Calculated properties

Within HSE06 on r2SCAN geometries, an O atom (bonded to 1 In and 2 Ga; 2.72 Å from the defect) at an O vacancy (charge 0; the missing O was bonded to 1 In, 1 Ga and 1 Zn; nearest metals In at 1.8 Å, Ga at 2.0 Å, Zn at 2.2 Å, In at 3.3 Å and In at 3.5 Å) in amorphous In-Ga-Zn-O (In:Ga:Zn = 2:3:1) (remark: such values missed their lab check; a learned potential made the glass; includes a lasting rearrangement of the glass) is found to have a ¹⁷O quadrupole coupling constant (C_Q) of 5.50 MHz.
Within r²SCAN, an In atom (with a share of the trapped electrons; neighbours O at 2.18, 2.19, 2.20 and 2.46 Å; nearest metal Zn at 2.54 Å; 3.93 Å from the defect) at interstitial H (charge -1; as a hydroxyl; nearest metals Zn at 2.3 Å, Zn at 2.5 Å, In at 2.6 Å, In at 2.6 Å and In at 2.8 Å) in amorphous In-Zn mixed oxide with a molar In-to-Zn ratio of 1:2 (remark: a learned potential made the glass; it may ionize in a larger cell; metals trap two of the electrons, and in HSE06 such forms are almost never as stable as charge +1; includes a lasting rearrangement of the glass) is found to have an increase in s-electron count within the atomic sphere relative to the same atom without the defect of 0.18.
The band of the antisymmetric Ru-C stretch of CH bonded to two C and Ru (the lower in wavenumber of 2 such; one mode per cell) at the reacting site after the step Ru(EtCp)2 → C14H17Ru* + H* (Ru(EtCp)2 dissociates at a C-H bond of an ethyl's CH3) on adsorbate-free Ir(111) (cell area 1.0 nm²) was studied in rev-vdW-DF2 (remark: the product may have lower forms), where its average interatomic distance in the bonds that stretch equals 2.187 Å.
The recoil ejection of HfBr from the surface of m-HfO₂(-111) bearing 2.3 nm⁻² terminal and 2.3 nm⁻² bridging OH, then with Br substituted for OH at 3.1 nm⁻² (HfBr with its bridging ligands kicked collectively along the outward normal, 5 Hf–O + 1 Hf–Br + 1 Br–Hf bonds to the surface, Hf depth 2.05 Å below the top atom, cell area 1.31 nm², 0 K) was studied in r²SCAN, where its mean length of its Hf-O bonds to the surface before the kick equals 2.11 Å, its Hf–Br bond length to the surface before the recoil equals 3.17 Å, its Br–Hf bond length to the surface before the recoil equals 2.82 Å, its d_Hf–Br (intragroup, before kick) equals 2.67 Å, its group Bader charge q_Bader before recoil equals 1.95 e and its Bader partial charge on the recoil hafnium atom before it is kicked equals 2.58 e.
One He atom in Si₅₂N₅₆H₁₆ supercell representing Si-rich amorphous SiN:H with 13 at% H (site of lowest insertion energy in one supercell, nearest atom of the unperturbed glass 2.48 Å from its center, tightest contact He–H 2.51 Å, thermal motion neglected) was studied in r2SCAN+rVV10 (remark: the glass is a bond-switching model), where its rigid-host harmonic ω_max of the guest equals 190 cm-1, its harmonic vibrational frequency of the guest's 2nd highest mode with the glass atoms frozen equals 120 cm-1 and its 3rd highest harmonic normal-mode frequency of the gas species with the glass network fixed equals 80 cm-1.
H_O (one H on an O site) in amorphous Ga-Sn-Zn oxide with Ga:Sn:Zn = 1:2:4 (site mean) was studied in r2SCAN + transition-state theory (remark: a learned potential made the glass; not checked against measurements), where its log10 of the jump rate in Hz at 100 °C, lowest-barrier H hop between metal neighbours, charge state +1 equals -6.7, its log10 of the jump rate in Hz at 250 °C, lowest-barrier H hop between metal neighbours, charge state +1 equals -1.0 and its log10 of the jump rate in Hz at 400 °C, lowest-barrier H hop between metal neighbours, charge state +1 equals 2.2.
tetragonal P42/nmc HfO₂ with Y and P substituting 6.25% and 6.25% of the cations, respectively (relaxed lattice parameters and positions (zero stress), one Hf₂₈Y₂P₂O₆₄ SQS, no configurational averaging) was studied in LDA (remark: not checked against measurements; the tetragonal cell is distorted, and is tetragonal only on average), where its orientationally averaged ε∞ equals 4.97.
An N atom (in N2, which has no bond to the surface; bonded to N; one of 2 alike) of reacted N2O (split into N2 (with no bond to the surface) and O (on Si)) on (2×1)-reconstructed Si₀.₅Ge₀.₅(100) with each dimer atom capped by a single Cl (surface concentration Γ = 0.82 nm⁻²) was studied in HSE06 ΔSCF on r2SCAN+rVV10 geometries (remark: not checked against measurements; one random arrangement of the alloy; other products may be lower; less sure, as electrons probably drifted into a level that the hole pulls down; a charge-transfer final state, so the main line may lie higher), where its N 1s core-level shift with respect to N bound to another N in gaseous N₂O equals -1.45 eV.
Within r²SCAN, a regular C-C bond with added NH near the interface of SiO2 on the polar faces of 4H-SiC (model 4) (1.1 Å into the 4H-SiC from interface 1, the Si face, (0001), of 4H-SiC against SiO2) (remark: one site in one model; shallow levels aren't counted; a lower structure may be missing; the defect moves or rebonds away from this site; its depth differs with its charge) is found to have a q(EF = E_VBM), 4H-SiC of 1 e and a stable charge state for EF at the 4H-SiC conduction band minimum of 0.00 e.
Within ωB97M-V//r2SCAN+rVV10, the reaction Pb* + 2 F* + 2 CH3OH(g) → Pb vacancy + Pb(OCH3)2(g) + 2 HF(g) at a top Pb atom (originally bonded to 7 F) on β-PbF2(111) (1.35 nm² cell) (remark: r2SCAN+rVV10 missed its lab check on which materials etch; may include a rearrangement of the surface; the vacancy's form may be peculiar to r2SCAN+rVV10) is found to have an energy of the overall reaction per atom removed of 3.94 eV.
Within r2SCAN on HSE06 geometries, Mg incorporated on the Si sublattice paired with a Si-on-N antisite in beta-silicon nitride [P6₃/m] (charge 0, spin 1/2, on the N site with 3 Si at a mean 1.73 Å, about Cs symmetry, nucleus: Si with 3 N at 1.87 to 1.99 Å, part of the defect, 4.6 Å from the atom with the most spin) is found to have a spin density integrated over the atom's Voronoi cell of 0.001 electrons.
An interstitial Ar atom in Mg1 O2 Zn1 [Pmc2₁] (ordered alloy, under the most favorable growth conditions for the defect, Δμ_Ar = 0 eV relative to the elemental phase) was studied in r2SCAN with HSE06 band edges (remark: a lower state may be missing; not checked against measurements), where its charge-state 0 formation energy (EF at the VB maximum) equals 5.15 eV and its defect formation energy at mid-gap equals 5.15 eV.
Within LDA, rock-salt-structured SrO with Sr-site Be substitution (1 in 16 f.u.) (R3m, cell relaxed at zero pressure, pseudocubic frame with a ≤ b ≤ c) (remark: not checked against measurements; includes local shifts around the defects) is found to have a mean polar displacement Δ_Sr along a of 0.039 Å, an avg. Sr polar shift ∥ b of 0.039 Å, an average c-axis polar displacement of strontium atoms of 0.039 Å and an ionic dipole moment per unit volume from formal charges of 13.7 μC cm⁻².
An ordered monolayer of the sulfonic acid C12H26O3S (R-SO3H → RSO3* + ½ H2, R = dodecyl) on bare Ag(111) substrate (1-molecule cell, 3.47 molecules/nm²) was studied in BEEF-vdW on rev-vdW-DF2 geometries (remark: not checked against measurements), where its reaction energy per molecule relative to the uncoated surface and gas-phase molecules (negative = favorable) equals -1.34 eV and its work function of the unfunctionalized surface equals 4.68 eV.
An In atom (bonded to 6 O at 2.05 to 2.48 Å) in amorphous In-Ga oxide (In:Ga = 1:5) (defect-free, quenched sample 6) was studied in HSE06 on r2SCAN geometries (remark: such values missed their lab check, which had only other elements; a learned potential made the glass), where its quadrupole coupling constant C_Q of ¹¹⁵In equals -247 MHz.
C incorporated on the O sublattice paired with Ti incorporated on the Hf sublattice in HZO [Pc] (polar orthorhombic phase, Hf and Zr in alternate (001) planes, charge -2, on the O site with 2 Hf at 2.12 to 2.24 Å and 2 Zr at 2.15 to 2.26 Å, atom: C with 1 Ti at 1.88 Å, 2 Zr at 2.16 to 2.21 Å and 1 Hf at 2.21 Å, part of the defect) was studied in r2SCAN ΔSCF (remark: such values missed their lab check), where its C 1s XPS chemical shift vs. C on the O site (q = -2) equals 0.52 eV, its initial-state contribution to the C 1s core-level shift relative to substitutional C on the O site in charge state -2 equals 0.55 eV and its final-state relaxation contribution to the C 1s BE shift (reference: C on the O sublattice at charge -2) equals -0.03 eV.
monolayer MgCl₂ on monolayer PtSe₂ (parallel, AbC BcA stacking) (atomic planes listed from the bottom, A/B/C for anions, layers strained to share one in-plane unit cell) was studied in rev-vdW-DF2 (remark: not checked against measurements), where its theoretical VBM–CBM gap equals 1.3 eV.
Within TASK on r2SCAN geometries, hexagonal GaN (P63mc) with Cl substituting for 2.78% of the N atoms (1.2×10²¹ cm⁻³) (periodic dopants in charge state q = 0, undoped lattice parameters from r2SCAN, w/o SOC) (remark: not checked against measurements) is found to have a dopant scattering strength for electrons 1.21 eV from the band edge at scattering vector 0.61 Å⁻¹, as rms matrix element times cell volume of 110 eV Å³.
the reaction VCl₄(g) + Si₂Cl₆(g) → V(SiCl₃)Cl₃(g) + SiCl₄(g) was studied in r2SCAN-D4//ωB97X-D3(BJ) (remark: not checked against measurements), where its heat of reaction ΔH at 298 K equals 31.7 kJ mol⁻¹.
Al incorporated on the Y sublattice paired with Zr incorporated on the Y sublattice in C-type yttrium(III) oxide (charge 0, spin 1/2, on the Y site with 6 O at a mean 2.28 Å and the Y site with 6 O at a mean 2.28 Å, about C1 symmetry, nucleus: Zr with 6 O at 2.01 to 2.23 Å, part of the defect, 6.01 Å from the atom with the most spin) was studied in DD-PBE0 on HSE06 geometries (remark: hardly checked against measurements for such a metal; the isotropic part is numerically unsure by about 3 MHz; the isotropic part lacks core polarization), where its isotropic ⁹¹Zr HFCC equals -0.19 MHz.
Within TASK, interstitial Si near the interface of Si4O5N2 on Si(001) (1.6 Å from interface 1 into the Si, q = +2: bonded to 5 Si, q = -1: bonded to 4 Si) (remark: one site in one model; the defect moves or rebonds away from this site; the same calculation in HSE06 missed its lab check) is found to have an effective correlation energy U_eff at charge state 0 of 1.26 eV.
The removal of one surface atom as Rh(g) on rhodium (111) surface, bare before adsorption, with 4.0 × 10¹⁴ N atoms/cm² adsorbed (0.75 nm² surface cell) was studied in r2SCAN+rVV10 (remark: not checked against measurements; an upper bound; its electronic state is in doubt; r2SCAN+rVV10's magnetism here may be an artefact), where its E_removal (easiest site found, any ligands from the surface) equals 6.81 eV.
Within ωB97M-V/SMD//B3LYP-D4 with no outer waters, the formation of [Ce(C₅H₇O₂)₂(H₂O)₄]⁺ from [Ce(C₅H₇O₂)(H₂O)₇]²⁺ and C₅H₇O₂⁻ with release of 3 H₂O in aqueous solution (ligand, in any protonation state: acetylacetonate) (remark: this method missed its lab check; the method's mean absolute error on like measurements is 9.3 log units) is found to have a log K for binding at 25 °C of 11.1 and a standard molar Gibbs energy of reaction at 25 °C of -63.4 kJ mol⁻¹.
Within RPBE, in-plane diffusion of Ag in the Σ3 (111)/[1-10] symmetric tilt GB of BCC Mo (remark: the same calculation in r2SCAN missed its lab check) is found to have an Ag–V pair migration energy along [1-10] (Mo sites) of 1.22 eV, an Ag–V pair migration energy along [11-2] (Mo sites) of 1.22 eV, an Ag interstitial/interstitialcy migration energy, [1-10] direction of 1.29 eV and an Ag interstitial/interstitialcy migration energy, [11-2] direction of 1.29 eV.